Q: What does GGA-PBEsol give for Cd4S3Se (Pmm2) (+1.6% biaxial strain in the (001) plane, other dimensions held)?
A: The calculated direct band gap is 0.745 eV.

Task: estimate the GGA-PBEsol result for Cs2Zn3N2S (P6/mmm).
Answer: calculated direct band gap 0.659 eV